Simulation summary

tetragonal Co2ZrSi2 (No. 139) was studied in optB88-vdW, where its near-Fermi-level density of states (DOS, window half-width ≈ 0.4 eV) equals 0.578 states/eV per atom.
a (010)-oriented monoclinic HfTa2MoC4 surface (No. 12) (t_film = 4.7 Å) was studied in r2SCAN, where its mean nearest-neighbour (NN) spacing equals 2.147 angstrom, its z_max − z_min of the slab's atomic positions equals 3.206 angstrom and its minimum atomic pair distance r_min equals 2.084 angstrom.
Within LDA, tetragonal Y2Sb (No. 129) is found to have a near-Fermi-level density of states (DOS, window half-width ≈ 0.2 eV) of 0.818 states/eV per atom.
The (001) surface of CsHgBrI2 (P21/m) (8.2 Å film) was studied in HSE06, where its ionization potential equals 6.51 eV.
Within PBEsol, a (10-10)-oriented hexagonal Mg3RhPt2In3 surface (No. 189) (t_film = 13.3 Å) is found to have a specific surface energy of 1.22 J/m2.
cubic Sc2Zr6SO (No. 225) was studied in WC (remark: doubtful: it includes the strain energy of another functional's geometry), where its alloy formation enthalpy from the Pm-3m parent compounds ScZr3O and ScZr3S equals -50.30 meV per atom.
A two-dimensional (2D) nanosheet of rhombohedral Bi2Se2Te (No. 160) (1 ML) was studied in r2SCAN+D3(BJ), where its E_f equals -0.33 eV/atom.
monoclinic KNaRu2O6 (No. 15) was studied in r2SCAN (remark: not the ground state), where its total magnetic moment per atom equals 0.20 μB per atom.
Ge substituting for Al (next to 6 Al, 4 Cu and 4 Rh) in RhCu2Al3 (P4/mmm) (1 in 12) was studied in r2SCAN+SOC, where its substitution energy E_sub equals 1.70 eV.
Within MACE-MPA-0 (machine-learned potential), neutral Co_Ga (9-fold site) in hexagonal Zr3Co2Ga4 (No. 174) (27-atom simulation cell, with respect to the elemental phases) is found to have a formation energy E_f of 0.43 eV.
Within LDA, In2SnO5 (Cmcm) (remark: doubtful) is found to have a hole conductivity effective mass (directional harmonic mean) of 1.186 m_e.
a (100)-oriented stannite CuZn2InS4 surface (No. 121) (t_film = 13.6 Å) was studied in HSE06, where its CBM depth below vacuum equals 3.41 eV.